r2SCAN+rVV10 predicts that a 5-layer stack of WSe2 in AbA CaC AcA BaB AbA stacking (site letters run upward through the stack, cations lowercase and anions uppercase) has a spacing between the facing atomic planes of layers 1 and 2 (from the bottom) of 3.281 Å, a spacing between the facing atomic planes of layers 2 and 3 (from the bottom) of 3.259 Å, a spacing between the facing atomic planes of layers 3 and 4 (from the bottom) of 3.273 Å and a spacing between the facing atomic planes of layers 4 and 5 (from the bottom) of 3.267 Å. BEEF-vdW on rescaled rev-vdW-DF2 geometries gives Mo in place of one Rh atom 4.3 Å below the Al/Rh-terminated RhAl(110) surface (remark: the same calculation in rev-vdW-DF2 missed its lab check on pure metals) a substitution energy (Mo taken from solid Mo, Rh returned to solid Rh) of 2.55 eV. rev-vdW-DF2 gives an ordered monolayer of the phosphonic acid C10H6F17O3P (R-PO(OH)2 → RPO3H* + H*, R = 1H,1H,2H,2H-perfluorodecyl, H* on a surface anion) on TiO2 (anatase, (101) surface, no adsorbates) (areal density 2.07 nm⁻², 2-molecule supercell) (remark: this kind of calculation missed its lab check; such tilts were far too large) a mean tilt of the tails from the surface normal of 59.5 degrees. HISS predicts that a vacancy on the N sublattice in AlN (aluminum nitride) (total magnetic moment 1 μB for q = 0 and 0 μB for q = -1) (remark: the spin is unsure; such barriers missed their lab check, and real ones can be far lower) has a classical capture barrier from the configuration-coordinate curves (electron capture at charge 0) of 0.03 eV and a Marcus capture barrier (electron capture at charge 0) of 0.03 eV.